We ran DFT-HSE06 on Co$_2$GeS$_4$ (I$\bar{4}$2m, tetragonal) (remark: doubtful: it relaxed to a cell whose proportions differ from the given one's by over 8%) and found that its heat of formation is -0.70 eV atom⁻¹.

We ran r2SCAN-L on AgPdSc (Fmm2, orthorhombic) and found that its electronic DOS in a window of about ±0.4 eV centered on the Fermi energy is 0.542 states/eV per atom.

We ran optB88-vdW on AgGaP2Se4S2 (C2) and found that its compression modulus is 29 GPa.

We ran SevenNet-0+D3(BJ) (machine-learned potential) on CsRbS (P4/nmm, tetragonal) (remark: without LO-TO splitting) and found that its top zone-centre optical mode is 182 cm-1.

We ran Stillinger-Weber (force field) on Zn$_3$HgS$_3$Te (R3m, rhombohedral) (uniaxial strain ∥ [1$\bar{1}$00]: -0.8%) and found that its lowest Γ-point phonon frequency excluding acoustic modes (imaginary reported as negative) is 40.37 cm-1.

We ran GW (G0W0 from r2SCAN) on PdTeO$_3$ (P2$_1$/m, monoclinic) ((001) biaxial strain, ε = +1%) and found that its calculated VBM–CBM gap is 1.91 eV.

We ran PET-OMat-S (machine-learned potential) on LaGaSe2 (Pmn21) and found that its lowest Γ-point phonon frequency excluding acoustic modes (imaginary reported as negative) is 51.70 cm-1, its Tr(κ$_L$)/3 at 300 K is 1.341 W/(m K) and its average lattice thermal conductivity of the isotopically pure crystal at 300 K is 1.346 W/(m K).

When In$_2$Ru (P4/mmm, tetragonal) is calculated with DFT-r2SCAN, the lowest Γ-point phonon frequency excluding acoustic modes (imaginary reported as negative) is 92.20 cm-1, the basal-plane resistivity due to electron-phonon scattering at 300 K is 5.811 uOhm cm, the phonon-limited electrical resistivity ρ$_c$ at 300 K is 10.73 uOhm cm, the electron-phonon interaction constant lambda is 0.225 and the electronic mean free path at T = 300 K is 18.24 nm.

We ran DFT (LDA) on VSTe (P3m1, trigonal) (lattice parameters set to SnSTe values) and found that its magnetic moment per atom is 0.42 μB/atom.

We ran vdW-DF2 on SrCa$_2$Br$_6$ (P$\bar{6}$2m, hexagonal) and found that its average volume per atom is 30.5 Å^3/atom.

We ran BLYP on BaCaNi2Si2 (P4mm) and found that its electronic DOS in a window of about ±0.4 eV centered on the Fermi energy is 0.713 states/eV per atom.

We ran PET-OMat-S (machine-learned potential) on Cd$_3$MgSSe$_3$ (R3m, rhombohedral) (+2% equibiaxial strain in (0001), other strain components zero) (remark: without LO-TO splitting) and found that its top zone-centre optical mode is 281 cm-1.

When In$_6$P$_4$SbAs (Cm, monoclinic) is calculated with DFT-PBEsol, the lowest Γ-point phonon frequency excluding acoustic modes (imaginary reported as negative) is 31.59 cm-1.

We ran r2SCAN+SOC on Sc$_2$PBi (P6$_3$/mmc, hexagonal) (at p = 1 GPa) and found that its electronic DOS in a window of about ±0.2 eV centered on the Fermi energy is 0.468 states/eV per atom.

We ran vdW-DF-cx on PbSrBa$_2$S$_4$ (P2/m, monoclinic) (lattice parameters set to Ba$_2$SrPbSe$_4$ values) and found that its calculated VBM–CBM gap is 2.39 eV.

When In$_2$Rh$_4$NbTa$_3$ (Amm2, orthorhombic) (+1.6% equibiaxial strain in (010), other strain components zero) is calculated with DFT-PBEsol, the lowest Γ-point phonon frequency excluding acoustic modes (imaginary reported as negative) is 69.64 cm-1.

When Co$_2$LiGe (I4/mmm, tetragonal) is calculated with DFT-HSE06, the electronic DOS in a window of about ±0.4 eV centered on the Fermi energy is 0.260 states/eV per atom.

We ran optB88-vdW on ordered Ge$_{1.5}$Sn$_{1.5}$C (R3m, rhombohedral) (remark: doubtful: it includes the strain energy of another functional's geometry) and found that its heat of formation is 0.46 eV atom⁻¹.

When Pd$_2$TaP$_2$ (P$\bar{3}$m1, trigonal) (lattice parameters set to ZrPd$_2$P$_2$ values) is calculated with DFT-r2SCAN, the electronic DOS in a window of about ±0.2 eV centered on the Fermi energy is 0.495 states/eV per atom, the polarization-averaged intraband plasma energy is 4.761 eV, the ab-plane unscreened plasma frequency is 4.606 eV, the intraband plasma frequency ω$_p$ (E ∥ c) is 5.056 eV, the orientation-averaged ρλ product is 12.43 10⁻¹⁶ Ω m² and the ρλ figure of merit for basal-plane transport is 13.05 10⁻¹⁶ Ω m².

We ran DFT-HSE06 on KAuS (Cmcm) and found that its calculated VBM–CBM gap is 2.97 eV.

When ordered Ge$_{0.5}$Si$_{0.5}$C (P$\bar{4}$m2, tetragonal) ((001) biaxial strain, ε = +1%) is calculated with DFT-r2SCAN, the average volume per atom is 11.2 Å^3/atom.

When AuLaO$_2$ (R$\bar{3}$m, rhombohedral) is calculated with MACE-MPA-0 (machine-learned potential), the average volume per atom is 19.6 Å^3/atom.

When AlGaBP$_3$ (P3m1, trigonal) ((0001) biaxial strain, ε = -0.75%) is calculated with rSCAN, the average volume per atom is 17.4 Å^3/atom.

When TiMoCN (P2/m, monoclinic) is calculated with PET-OMat-S (machine-learned potential) (remark: without LO-TO splitting), the top zone-centre optical mode is 659 cm-1.